First-principles data

formula, space group, system, method, remark, surface formation energy [J/m^2]
Ca3Ir2Zn3, Cmcm, "(001) surface, 22.2 Å film", hybrid DFT (HSE06), doubtful: it includes the strain energy of another functional's geometry, 0.81
Sc4Rh2NiGa, R-3m, "(10-10) surface, 3.9 Å film", DFT (PBEsol), -, 1.63
CaFeNiSi2, I-4m2, "(100) facet, 11.6 Å thick", DFT (LDA), doubtful: it includes the strain energy of another functional's geometry, 2.10
cubic double perovskite Cs2KInCl6, -, "(110) facet, 11.5 Å thick", DFT (PBEsol), -, 0.16
CsIF, I4/mmm, "(110) surface, 12.3 Å film", r2SCAN+SOC, doubtful: it includes the strain energy of another functional's geometry, 0.08
Ni2AgAl3, P3m1, "(11-20) surface, 5.6 Å film", hybrid DFT (HSE06), doubtful: it includes the strain energy of another functional's geometry, 1.37
rock-salt silver(I) chloride, -, "(001) facet, 8.2 Å thick", TPSS, doubtful: it includes the strain energy of another functional's geometry, 0.11
Ge6SiC, R3m, "(11-20) facet, 9.5 Å thick", rev-vdW-DF2, doubtful: it includes the strain energy of another functional's geometry, 0.81